First-principles data

r2SCAN+rVV10 run on ScAl3Te6 (P-31c, No. 163), (3-1-21) surface plane finished: specific surface energy = 0.35 J/m²
r2SCAN run on half-Heusler LiGaSn, (311) surface plane finished: specific surface energy = 0.89 J/m²
r2SCAN run on Li53N18H (P3m1, No. 156), (10-10) surface plane finished: specific surface energy = 0.64 J/m²
r2SCAN run on ScHfRu2 (Fm-3m), (111) surface finished: specific surface energy = 2.57 J/m²
PBEsol run on NbMoN3 (Cmcm), (010) surface finished: specific surface energy = 1.28 J/m²
r2SCAN run on CaAl2SiC3 (P63mc, No. 186), (0001) surface plane finished: specific surface energy = 1.27 J/m²
r2SCAN+rVV10 run on PbCd2Te4 (I-42m, No. 121), (103) surface plane finished: specific surface energy = 0.23 J/m²
r2SCAN run on Zr2Co5AlB2 (P4/mbm, No. 127), (001) surface plane finished: specific surface energy = 2.67 J/m²
r2SCAN+U run on CaCu2O4 (I41/a, No. 88), (211) surface plane finished: specific surface energy = 1.39 J/m²
r2SCAN run on Ca3GaO (Pm-3m, No. 221), (110) surface plane finished: specific surface energy = 0.80 J/m²
r2SCAN run on Ta2CrFeC3 (Cm), (101) surface finished: specific surface energy = 1.96 J/m²
r2SCAN run on Zr24GeO47 (P1, No. 1), (010) surface plane (remark: may be polar) finished: specific surface energy = 1.42 J/m²
r2SCAN run on ordered CoGa0.5Al0.5 (Fm-3m, No. 225), (331) surface plane finished: specific surface energy = 2.22 J/m²
r2SCAN+rVV10 run on tetragonal barium peroxide, (001) surface plane finished: specific surface energy = 0.49 J/m²
r2SCAN run on Tb2ZnS4 (Pnma, No. 62), (001) surface plane finished: specific surface energy = 0.72 J/m²
r2SCAN run on Ca5Mg4V6O24 (Fddd, No. 70), (111) surface plane (remark: may be polar) finished: specific surface energy = 1.19 J/m²